Simulation summary

Compound & Space group & Functional & Bulk over shear modulus & Longitudinal sound speed [km/s] & Transverse sound speed [km/s] & Mean sound speed [km/s] & Debye temperature [K] & Minimum lattice thermal conductivity [W/(m K)] \\
\hline
ZnFeF$_{4}$ & Cmmm & r²SCAN+U & 3.28 & 5.95 & 2.77 & 3.12 & 407 & 1.2 \\